Calculated properties

HSE06 predicts that N substituting for O neighboring Ti substituting for Zr in monoclinic ZrO2 (charge +2, spin 1/2, on the O site with 3 Zr at a mean 2.09 Å, about C1 symmetry, nucleus: O with 1 Ti at 1.94 Å and 2 Zr at 2.14 to 2.23 Å, 2.47 Å from the atom with the most spin) has a ¹⁷O principal hyperfine coupling constant (smallest in magnitude) of -3.02 MHz, a ¹⁷O principal hyperfine coupling constant (middle by magnitude) of -3.51 MHz, a principal component of A(¹⁷O) with the largest absolute value of -29.7 MHz and a core-polarization contribution to the ¹⁷O isotropic hyperfine coupling constant of 7.47 MHz.
HISS gives Hg on In's site in bixbyite In2O3 [Ia-3] (on the In site with 6 O neighbours at a mean 2.19 Å, net spin 1 μB at charge 0 and 0 μB at charge -1) (remark: such barriers missed their lab check, and real ones can be far lower) a classical barrier to electron trapping by the defect in charge state 0, from configuration-coordinate curves of 0.08 eV and a Marcus barrier for electron capture in charge state 0 of 0.13 eV.
r2SCAN ΔSCF predicts that an In atom (neighbours O at 2.06, 2.07, 2.24, 2.25 and 2.42 Å; H at 1.95 Å; nearest metal In at 3.12 Å; 1.95 Å from the defect) at an O vacancy holding two H (charge +2; as one H on metal and a hydroxyl; the missing O was bonded to 2 In and 2 Zn; nearest metals In at 2.1 Å, In at 2.2 Å, Zn at 2.6 Å, Zn at 3.1 Å and Zn at 3.2 Å) in amorphous In-Ga-Zn oxide (In:Ga:Zn = 2:1:3) (remark: not checked against measurements; a learned potential made the glass; without the cell's charged background, about 0.2 eV higher per unit of positive charge) has an In 3d core-level shift (CLS) from the mean In binding energy in the pristine film of 0.13 eV.
r2SCAN predicts that BAs [F-43m] (uniaxial tension along [111] superimposed on a constant hydrostatic pressure of 4 GPa, other stress components relaxed, stress and strain relative to the hydrostatic state) has a true stress at 1% tensile strain of 3.61 GPa, a true stress at 2.5% tensile strain of 8.66 GPa, a true stress at 5% tensile strain of 16.3 GPa, a true stress at 7.5% tensile strain of 22.6 GPa, a true stress at 10% tensile strain of 27.5 GPa and a true stress at 12.5% tensile strain of 31.0 GPa.
r2SCAN on PBEsol geometries gives a random distribution of Nb on the Ir sublattice of Ir [Fm-3m] (5.8 defects per 100 lattice sites) an estimated relative weight of Ir states in the Fermi-level PDOS of 97 % and an estimated relative weight of Nb states in the Fermi-level PDOS of 3 %.
HSE06 on r2SCAN geometries predicts that an O atom (bonded to 2 In and 2 Zn; 3.71 Å from the defect) at an O vacancy (charge +2; the missing O was bonded to 1 In and 3 Zn; nearest metals Zn at 2.3 Å, Zn at 2.3 Å, Zn at 2.5 Å, In at 2.5 Å and Zn at 3.1 Å) in amorphous In-Zn oxide (In:Zn = 1:3) (remark: such values missed their lab check; a learned potential made the glass; includes a lasting rearrangement of the glass; the sign means little, as η is near 1) has a nuclear quadrupole coupling constant C_Q of ¹⁷O of 2.40 MHz.
optB88-vdW//rev-vdW-DF2 predicts that CoCl2* dissociation to CoCl* and Cl* on the Al/Co-terminated CoAl(110) surface with 17.6 preadsorbed Co atoms per nm² (A = 0.91 nm²) (remark: the same calculation in rev-vdW-DF2 missed its lab check on clean surfaces' barriers; an adsorbed state may be short-lived; the barrier may be too high, as the path starts above the reactants' lowest state) has a reverse activation barrier from the separately adsorbed products of 0.55 eV.
ωB97M-V/C-PCM//B3LYP-D4 predicts that the oxidation of the Si–Ge bond in the SiGe cluster model SiH2(OH)-GeH3 by H2SO5 in aqueous solution (3 extra waters included explicitly, relative to the preassociated etchant at 1 M, multistep oxidation path) (remark: this method missed its lab check; no saddle was found, so a constrained structure stands in for it) has a ΔG_TS1 vs. isolated reactants (Si–O bond making plus 2 H transfers, T = 25 °C) of 68.0 kJ/mol.
rev-vdW-DF2//r2SCAN+rVV10 predicts that the etch step (*O)SiF3 + ClF3(g) → *OClF2 + SiF4(g) (ClF3 breaking the last Si-O back bond; once the site has reacted with 2 HF) on α-cristobalite SiO2 cut along the (101) plane and hydroxylated to 4.9 Q³ Si–OH groups per nm² (in-plane cell area of 1.63 nm²) (remark: not checked against measurements) has a reactant adsorption energy (negative if bound) of -0.50 eV, a reaction energy from separated reactants to separated products of -0.19 eV, an energy of the separated products relative to the separated reactants for the best site found of -0.54 eV and an E(adsorbed products) − E(separated reactants) of -0.41 eV.
PBEsol on r2SCAN geometries gives Pt-site As at the energy barrier top for 1/6[11-2] shear on (111) in Pt [Fm-3m] (remark: not checked against measurements) an E_seg at the site nearest the fault plane, negative for binding of -0.136 eV.
r2SCAN on r2SCAN+rVV10 geometries predicts that a Cl atom (in Cl3Si; bonded to Si, and to Hf of the surface; one of 2 alike) of reacted SiCl4 (split into Cl3Si (on Hf and O) and Cl (with no bond to the surface)) on hydroxylated monoclinic HfO2(-111) slab carrying 2.3 terminal OH groups, 2.3 bridging OH groups and 2.3 H2O molecules per square nanometer of surface (surface coverage 0.76 nm⁻²) (remark: other products may be lower) has a Bader atomic charge q(Cl) in the electronic ground state of -0.73 e, a Bader atomic charge q(Cl) in the core-hole final state, hole charge counted of -0.01 e, a Bader electron gain ΔN of the adsorbate in response to core ionization (overestimates the transferred charge) of 0.19 and an initial-state Cl 2p3/2 CLS range over like atoms (max − min) of 0.14 eV.
HSE06 predicts that Se on C's site in C [Fd-3m] (charge +1, spin 1/2, about Cs symmetry, nucleus: C with 4 C at 1.52 to 1.57 Å, 2.45 Å from the atom with the most spin, mean of 2 alike) has an isotropic ¹³C hyperfine coupling constant of 47.0 MHz, a ¹³C anisotropic hyperfine parameter b (A∥ = a + 2b) of 0.83 MHz, a Voronoi spin population of the atom of 0.024 electrons, a s-orbital spin population in the atom's PAW sphere of 0.006 electrons and a p-projected spin magnetization within the atom's PAW sphere of -0.002 electrons.
RPBE on r2SCAN+rVV10 geometries gives a short-circuited Mo(110)/Hf0.5Zr0.5O2(001)/Mo(110) capacitor with a polar Pca2_1 film (8 cation planes thick, ordered alloy, epitaxially strained bcc Mo, ideally abrupt interfaces, single polar domain, polarization with cubic fluorite as zero, directed toward the top, extra H atom between bottom-counted cation planes 7 and 8, one per 79 Å², neutral) (remark: not checked against measurements) a ΔEf(added H), H2 reference at 0 K, uncorrected of 0.27 eV.
HSE06 predicts that O-site N with added F close to the a-Al2O3/a-InGaZnO4 interface (z = 6.5 Å into amorphous InGaZnO4, with z = 0 at interface 1) (remark: one site in one model; its depth differs with its charge) has a total spin moment in charge state +6 of 0.00 μB.
HSE06 gives Cu substituting for Y in cubic Y2O3 [Ia-3] (charge state 0, S = 1, Y site with 6 O neighbors at 2.28 Å on average, approximate S6 symmetry) a total copper spin population of 0.98 electrons, a total oxygen spin population of 1.01 electrons and a total yttrium spin population of 0.01 electrons.
ωB97M-V//ωB97X-D3(BJ) predicts that gaseous Sn(OEt)4 (name: tetraethoxotin) has an O 2p character of the vertically ionized orbital of 74 %, a H 1s character of the vertically ionized orbital of 12 %, a C 2p character of the vertically ionized orbital of 11 % and an RMS radius of the orbital vacated by vertical ionization of 1.9 Å.
DD-r2SCAN predicts that N substituting for O neighboring a Sc-site vacancy in bixbyite Sc2O3 (charge-state-specific ground-state geometry) (remark: the supercell may bias an open shell's anisotropy; not checked against measurements) has a lower bound over defect orientations of the formation energy change per unit tensile biaxial strain in the (001) plane, charge +1, Fermi level at VBM of -34 meV/%, a (dE_f/dε_∥)_max over orientations, (001) biaxial strain, tension positive, q = +1, EF = E_VBM of 41 meV/%, a lowest slope of formation energy vs. tensile strain among defect orientations, uniaxial stress along [110], charge +1, Fermi level at the valence band maximum of -20 meV/% and a maximum strain derivative of the defect formation energy over orientations, uniaxial tension along [110], charge state +1, Fermi level at the VBM of 52 meV/%.
HSE06 predicts that Fe substituting for Ga neighboring Sn substituting for Ga in GaN (charge 0, spin 2, about Cs symmetry, nucleus: Ga with 4 N at 1.91 to 1.98 Å, 3.27 Å from the atom with the most spin, mean of 2 alike) (remark: the isotropic part lacks core polarization) has a ⁶⁹Ga A-tensor eigenvalue of least magnitude of 6.28 MHz, a gallium-69 hyperfine parameter along the principal axis of second-strongest coupling of 7.13 MHz and a largest-magnitude principal value of the ⁶⁹Ga hyperfine tensor of 8.56 MHz.
r2SCAN on r2SCAN+rVV10 geometries predicts that an O atom (in CH3O3S; bonded to S; one of 2 alike) of reacted MeSO3H (split into CH3O3S (on Cu) and H (on O)) on clean Cu2O(111) surface (surface coverage 0.81 nm⁻²) (remark: another termination may be more stable; the surface is metastable, as it has a lower form; includes a rearrangement of the slab; other products may be lower) has a Bader atomic charge q(O) in the electronic ground state of -1.35 e, a Bader atomic charge q(O) in the core-hole final state, hole charge counted of -0.77 e, a Bader electron gain ΔN of the adsorbate in response to core ionization (overestimates the transferred charge) of 0.16 and an initial-state O 1s CLS range over like atoms (max − min) of 0.16 eV.
transition-state theory on RPBE with r2SCAN+rVV10's prefactor gives one adsorbed Al atom at an A-type step (square microfacet) of Al(111) with an alternating Al–Ag step edge (remark: the same calculation in r2SCAN+rVV10 missed its lab check on barriers; the adatom is metastable, as it's lower once it enters or rearranges the surface; the added element's arrangement is assumed) a hopping rate per path for step descent at 25 °C of 750000 s⁻¹, a hopping rate per path for step descent at 100 °C of 1.5e+07 s⁻¹, a hopping rate per path for step descent at 250 °C of 4.6e+08 s⁻¹ and a hopping rate per path for step descent at 400 °C of 3e+09 s⁻¹.
HSE06 gives an O vacancy with added H near the interface of orthorhombic HfO2(100) on amorphous SiO2 (0.3 Å into the orthorhombic HfO2 from interface 1) (remark: one site in one model; the passivant doesn't stay bonded at the defect; its depth differs with its charge; not checked against measurements) a binding energy (positive if bound) relative to interstitial H 6.4 Å into the amorphous SiO2 (Fermi level at the VBM of orthorhombic HfO2) of 1.15 eV and a binding energy (positive if bound) relative to interstitial H 6.4 Å into the amorphous SiO2 (Fermi level at mid-gap of orthorhombic HfO2) of 1.15 eV.
r2SCAN+rVV10//rev-vdW-DF2 gives the reaction SiI* + H* → HI* + Si* on Si-terminated NiSi2(111) precovered with 15.6 Si per nm² (1.15 nm² cell) (remark: not checked against measurements; the surface itself rearranges; an adsorbed state may be short-lived) a reaction energy for separately adsorbed reactants and products of 1.44 eV.
r2SCAN+rVV10 gives Si(OEt)4 adsorbed on bare GaAs(110) (undissociated, 0.74 molecules/nm²) a length of the shortest adsorbate-to-surface O-Ga bond of 2.18 Å, a largest Δd(C-O) on adsorption of 0.042 Å and a largest Δd(Si-O) on adsorption of 0.039 Å.
PBEsol in Quantum ESPRESSO on r2SCAN+rVV10 geometries gives a short-circuited RuAl/BaTiO3/RuAl (001) heterostructure with Ru-terminated RuAl and with BaTiO3 in the tetragonal P4mm phase (ferroelectric thickness 17 cation layers, TiO2 terminal planes, CsCl-structure RuAl contacts strained to match the film, ideally abrupt interfaces, one domain) (remark: not checked against measurements; the electrode is strained by up to 5.9%; carriers spilled into the film in r2SCAN+rVV10, so barriers and fields reflect a pinned band edge, not the interface) an Ez in the film (+z along the out-of-plane polarization) of -1.9 MV/cm.